DFT results

When a free-standing ZrO2 slab (parent phase: monoclinic P21/c, orientation: (111), cation layers: 5) (with 3 adsorbed HCl per face in a 49 Å² surface unit cell) is calculated with r2SCAN on r2SCAN+rVV10 geometries (remark: not checked against measurements), the surface energy (mean of both faces, relative to the crystal and free HCl at 0 K) is 0.03 J/m², the energy relative to the bulk monoclinic (P21/c) phase and free HCl at 0 K is 8.8 meV per cation and the energy change from the bare film (per HCl taken up, negative if favorable) is -1.349 eV. We ran LDA on r2SCAN+rVV10 geometries on an isolated slab with 5 metal-atom layers built from bulk antipolar Pbca HfO2 in the (100) orientation (indices defined for lattice constants 10.0, 5.2, 5.0 Å, nothing adsorbed) (remark: not checked against measurements) and found that its surface energy (mean of both faces) is 2.32 J/m², its energy relative to the bulk monoclinic (P21/c) phase is 789.0 meV per cation, its energy of the crystal that it was cut from relative to the bulk monoclinic (P21/c) phase is 28.9 meV per cation and its magnitude of the difference between its faces' vacuum levels is 0.20 eV. We ran r2SCAN on r2SCAN+rVV10 geometries on a free-standing (100) film of 6 cation layers cut from polar orthorhombic (Pca21) Hf0.5Zr0.5O2 (polar axis c, Hf and Zr in alternate planes, with 2 HF taken up on each face per 26 Å² cell) (remark: not checked against measurements) and found that its surface energy (mean of both faces, relative to the crystal and free HF at 0 K) is -0.93 J/m², its energy relative to the bulk monoclinic (P21/c) phase and free HF at 0 K is -191.2 meV per cation, its energy of the crystal that it was cut from relative to the bulk monoclinic (P21/c) phase is 54.6 meV per cation and its energy change from the bare film (per HF taken up, negative if favorable) is -2.012 eV. When an iridium monosilicide(111) slab (space group Pnma, orthorhombic) (outer planes as cut: Si/Ir/Ir/Si at depths of 0.0/0.8/1.1/1.9 Å, axes: 5.6 × 3.3 × 6.3 Å) is calculated with RPBE//rev-vdW-DF2 (remark: not checked against measurements; the surface reconstructs far from this termination), the surface energy is 1.95 J/m². We ran RPBE on rescaled PBEsol geometries on a molybdenum(312) slab (space group Im-3m, cubic) (stepped surface with (211) terraces, unreconstructed) (remark: not checked against measurements) and found that its surface energy is 2.84 J/m². In the lab, Mo (Im-3m) shows a mean surface energy of 1.96 J/m² (at melting point). We ran r2SCAN on r2SCAN+rVV10 geometries on a substrate-free TiO2 film (tetragonal rutile, P42/mnm) with (110) orientation and 4 layers of cations (2×1 slab, coverage of 1 H2O per 38 Å² on each face) (remark: the same calculation in r2SCAN+rVV10 missed its lab check) and found that its surface energy (mean of both faces, relative to the crystal and free H2O at 0 K) is 0.24 J/m² and its energy change from the bare film (per H2O taken up, negative if favorable) is -0.854 eV. We ran LDA on r2SCAN+rVV10 geometries on a free-standing (0001) film of 10 cation layers cut from layered hexagonal (P63/mmc) GaN (indices defined for lattice constants 3.3, 3.3, 4.7 Å, nothing adsorbed) (remark: not checked against measurements) and found that its surface energy (mean of both faces) is 0.53 J/m², its energy relative to the bulk wurtzite (P63mc) phase is 549.4 meV per cation, its energy of the crystal that it was cut from relative to the bulk wurtzite (P63mc) phase is 486.9 meV per cation and its magnitude of the difference between its faces' vacuum levels is 0.00 eV. We ran PBEsol on r2SCAN+rVV10 geometries on an isolated ZnO(10-10) slab of 3 cation planes built from the P6_3mc wurtzite phase (uncovered surfaces) (remark: not checked against measurements) and found that its surface energy (mean of both faces) is 0.99 J/m², its energy relative to the bulk wurtzite (P63mc) phase is 344.9 meV per cation and its magnitude of the difference between its faces' vacuum levels is 0.01 eV.